Within GGA-PBEsol, W substituting for Bi in La8Bi3Te4Se in R-3m (1 in 6) is found to have a substitutional energy of 4.83 eV.

An aluminum dopant on a silicon site (Al_Si) in a sheet of silicon monotelluride (1 in 18) was studied in HSE06 hybrid DFT (remark: doubtful: it includes the strain energy of another functional's geometry), where its substitutional energy equals -0.56 eV.

A sulfur dopant on a selenium site (S_Se) (site 1 of 3) in Sc6SbSe5 in C2/m (1 in 20) was studied in MACE-MPA-0 (machine-learned potential), where its substitutional energy equals -0.60 eV.

Within GGA-PBEsol, a nitrogen dopant on an oxygen site (N_O) (site 1 of 3) in tungsten trioxide in Pbcm (1 in 24) is found to have a substitutional energy of 4.80 eV.

An iron dopant on a tin site (Fe_Sn) in tin disulfide in I41/amd (1 in 8) was studied in HSE06 hybrid DFT (remark: doubtful: it includes the strain energy of another functional's geometry), where its substitutional energy equals 1.08 eV.

Within r²SCAN+SOC, a hafnium dopant on a tungsten site (Hf_W) (next to 4 Ta and 4 W) in intermetallic Ta2W5 in R-3m (1 in 20) (remark: doubtful: it includes the strain energy of another functional's geometry) is found to have a substitutional energy of 0.77 eV.

Within r2SCAN meta-GGA, a tin dopant on a gallium site (Sn_Ga) in Co2Ga2Ge (cobalt gallium germanide) in P-3m1 (1 in 12) is found to have a substitutional energy of 0.63 eV.

Ca substituting for K (9-fold site) in KInBr3 in P-3 (1 in 8) was studied in DFT-LDA (remark: doubtful: it includes the strain energy of another functional's geometry), where its substitutional energy equals -0.32 eV.

A vanadium dopant on a molybdenum site (site 3 of 4) in TaMo4Se10 (tantalum molybdenum selenide) in P1 (1 in 8) was studied in BEEF-vdW (remark: doubtful: it includes the strain energy of another functional's geometry), where its substitutional energy equals -0.04 eV.

A selenium dopant on a tellurium site (Se_Te) (next to 1 Sn, 1 Ti and 1 Zr) in Zr2TiSnTe8 (zirconium titanium tin telluride) in P2/m (1 in 16) was studied in HSE06+D3(BJ), where its substitutional energy equals -0.57 eV.

An indium dopant on a hafnium site (In_Hf) (8-fold site) in Hf5Ge3 (hafnium germanide) in P63/mcm (1 in 20) was studied in optPBE-vdW, where its substitutional energy equals 2.25 eV.

Cd substituting for In in Ti3Ir4In in P4/mmm (1 in 4) was studied in r2SCAN meta-GGA, where its substitutional energy equals 0.50 eV.

A gallium dopant on an indium site (Ga_In) (4-fold site) in indium dibromide in Pnna (1 in 16) was studied in r2SCAN meta-GGA, where its substitutional energy equals -0.03 eV.

Within r2SCAN meta-GGA, Sb substituting for Ge in YMnGeO5 in P-1 (1 in 4) (remark: doubtful: two programs disagree under PBEsol) is found to have a substitutional energy of 2.51 eV.

Within PBEsol+D3(BJ), a sulfur dopant on an arsenic site (S_As) (site 1 of 2) in In4P3As in P3m1 (1 in 6) (remark: doubtful: it includes the strain energy of another functional's geometry) is found to have a substitutional energy of -0.22 eV.

Within GGA-PBEsol, a germanium dopant on a carbon site (Ge_C) (next to 6 Hf) in Hf2Nb2WC5 (hafnium niobium tungsten carbide) in R3m (1 in 20) is found to have a substitutional energy of 3.95 eV.

Within r2SCAN meta-GGA, a selenium dopant on a phosphorus site (Se_P) (next to 1 Al and 3 Ga) in Ga4AlP2Sb3 in Cm (1 in 6) is found to have a substitutional energy of 0.11 eV.

A silicon dopant on a nitrogen site (Si_N) in InGaNSb in Pmn21 (1 in 8) was studied in r²SCAN+D4, where its substitutional energy equals 0.20 eV.

A tin dopant on an antimony site (Sn_Sb) (next to 4 Ga and 2 Sb) in In2Ga3Sb5 (indium gallium antimonide) in F222 (1 in 15) was studied in MS0 (remark: doubtful: it includes the strain energy of another functional's geometry), where its substitutional energy equals 0.03 eV.

A cobalt dopant on a nickel site (Co_Ni) (next to 9 Ni and 3 Sn) in intermetallic Ni5Sn in R32 (1 in 20) was studied in HSE06 hybrid DFT (remark: doubtful: it includes the strain energy of another functional's geometry), where its substitutional energy equals -1.18 eV.

Within BEEF-vdW, an antimony dopant on a phosphorus site (Sb_P) (next to 3 Al and 1 In) in InAl3P2As2 in P1 (1 in 12) (remark: doubtful: it includes the strain energy of another functional's geometry) is found to have a substitutional energy of 1.00 eV.

Within GAM, As substituting for P in rock-salt InP in Fm-3m (1 in 27) is found to have a substitutional energy of -0.23 eV.

Mn substituting for Cd in chalcopyrite CdSnP2 in I-42d (1 in 8) was studied in MACE-MPA-0 (machine-learned potential), where its substitutional energy equals 0.57 eV.

A chlorine dopant on a fluorine site (Cl_F) (site 3 of 3) in Ge2ZrF8 in C2/m (1 in 32) was studied in SG4 (remark: doubtful: it includes the strain energy of another functional's geometry), where its substitutional energy equals 2.45 eV.